compound  symmetry  functional  result
NbI₂F₂  Immm, No. 71  r²SCAN+rVV10  electron DOS effective mass 5.8 m_0; conduction band effective density of states Nc at 300 K 3.5e+20 per cm³; energy of the next conduction band above the lowest one 0.15 eV; hole mass 2.9 m_0; density of states effective mass of holes 7.0 m_0; Nv at 300 K 4.7e+20 per cm³
Na₄TcN₃  Cc, No. 9  r2SCAN meta-GGA  electron DOS effective mass 8.3 m_0; conduction band effective density of states Nc at 300 K 6e+20 per cm³; energy of the next conduction band above the lowest one 0.00 eV; hole mass 2.9 m_0; density of states effective mass of holes 6.8 m_0; Nv at 300 K 4.5e+20 per cm³
PaI₃Cl  C2/m, No. 12  r²SCAN+rVV10  electron DOS effective mass 14 m_0; conduction band effective density of states Nc at 300 K 1.3e+21 per cm³; energy of the next same-spin conduction band above the lowest conduction band 0.00 eV; density of states effective mass of holes 29 m_0; Nv at 300 K 3.9e+21 per cm³; spacing between the uppermost valence band and the next one of like spin 0.00 eV
K₂CuSbCl₆  P1, No. 1  r²SCAN+rVV10  electron DOS effective mass 2.0 m_0; conduction band effective density of states Nc at 300 K 7e+19 per cm³; energy of the next conduction band above the lowest one 0.51 eV; hole mass 3.4 m_0; density of states effective mass of holes 5.4 m_0; Nv at 300 K 3.1e+20 per cm³
CaN  C2/m  r2SCAN meta-GGA  electron DOS effective mass 2.4 m_0; conduction band effective density of states Nc at 300 K 9.1e+19 per cm³; energy of the next same-spin conduction band above the lowest conduction band 0.37 eV; hole mass 1.7 m_0; density of states effective mass of holes 2.4 m_0; Nv at 300 K 9.6e+19 per cm³
TlNO₃-III  -  r2SCAN meta-GGA  electron DOS effective mass 6.9 m_0; conduction band effective density of states Nc at 300 K 4.5e+20 per cm³; energy of the next conduction band above the lowest one 0.00 eV; hole mass 3.8 m_0; density of states effective mass of holes 4.1 m_0; Nv at 300 K 2.1e+20 per cm³
C₁₂H₁₂BiCl₃N₂  P-1, No. 2  r²SCAN+rVV10  electron DOS effective mass 2.3 m_0; conduction band effective density of states Nc at 300 K 8.7e+19 per cm³; energy of the next conduction band above the lowest one 0.00 eV; hole mass 5.0 m_0; density of states effective mass of holes 5.0 m_0; Nv at 300 K 2.8e+20 per cm³
Bi₄PdO₇  C2/m, No. 12  r2SCAN meta-GGA  electron DOS effective mass 1.4 m_0; conduction band effective density of states Nc at 300 K 4.3e+19 per cm³; energy of the next conduction band above the lowest one 1.81 eV; hole mass 2.2 m_0; density of states effective mass of holes 3.8 m_0; Nv at 300 K 1.9e+20 per cm³